Computed values

Compound, System, Theory, Dipole moment (0.2 Å apart) [D], Dipole moment (0.25 Å apart) [D], Dipole moment (0.3 Å apart) [D], Dipole moment (0.35 Å apart) [D], Dipole moment (0.4 Å apart) [D], Dipole moment (0.45 Å apart) [D]
isolated neutral B–Au atom pair, "lowest electronic state located, positive if the negative end points away from Au", scalar-relativistic r2SCAN, -0.59, -0.92, -1.29, -1.31, -1.12, -0.99